Computed values

We ran DFT (r2SCAN) on a (110) film of Pt4Pd5Zn4 (about 14 Å thick (on the ordered crystal's own axes), with Ir for the outermost Pt) and found that its density of states within about 0.2 eV of the Fermi level is 0.594 states/eV per atom, its spin polarisation near the Fermi level is -21.36 % and its largest spin moment on one atom is 1.050 μB.

We ran vdW-DF2 on the TiFeIrGa(110) surface (F4̄3m, no. 216) (4.2 Å thin film) and found that its density of states within about 0.2 eV of the Fermi level is 0.985 states/eV per atom, its spin polarisation near the Fermi level is -47.48 % and its largest spin moment on one atom is 1.622 μB.

We ran DFT-PBEsol on the Ag₄CuAl₃(110) surface (P2/m, no. 10) (4.9 Å thin film) and found that its density of states within about 0.2 eV of the Fermi level is 0.337 states/eV per atom.

When the SrPd₂In(112̄0) surface (R3̄m, no. 166) (11.5 Å thin film) is calculated with HSE12s+SOC, the density of states within about 0.2 eV of the Fermi level is 0.444 states/eV per atom.

We ran DFT (LDA) on the MnFeNiGa(110) surface (F4̄3m, no. 216) (4.0 Å thin film) and found that its density of states within about 0.2 eV of the Fermi level is 1.382 states/eV per atom, its spin polarisation near the Fermi level is -61.66 % and its largest spin moment on one atom is 3.673 μB.

When the Au₂CuSn₃(112̄0) surface (P6₃22, no. 182) (11.1 Å thin film) is calculated with DFT (r2SCAN), the density of states within about 0.2 eV of the Fermi level is 0.454 states/eV per atom.

When BaZn2AsSb (P4/nmm) is calculated with OFR2, the density of states within about 0.2 eV of the Fermi level is 0.251 states/eV per atom.

When the Ti₂MnIn(110) surface (P4/mmm, no. 123) (8.5 Å thin film) is calculated with r²SCAN+rVV10, the density of states within about 0.2 eV of the Fermi level is 0.627 states/eV per atom.